DFT results

DFT (r2SCAN) gives Co4ZrTaSi4 (Cmmm) (-0.8% biaxial strain in the (001) plane) a lowest q = 0 optical phonon frequency ν_opt (minus sign if imaginary) of 102.7 1/cm.
DFT (r2SCAN) predicts that CsRbBr2F2 (I4mm) (at 4 GPa) has a lowest q = 0 optical phonon frequency ν_opt (minus sign if imaginary) of 27.53 1/cm, an ε∞ (isotropic average) of 2.949, a direction-averaged n(0) of 1.717 and a birefringence n∥ − n⊥ relative to the optic axis of 0.410.
HISS predicts that NaBHfO4 (I-4) has a lowest q = 0 optical phonon frequency ν_opt (minus sign if imaginary) of 131.7 1/cm.
DFT (r2SCAN) gives Ga7P3As3Sb (R3m) (-1.2% uniaxial strain along [0001]) a lowest q = 0 optical phonon frequency ν_opt (minus sign if imaginary) of 35.92 1/cm.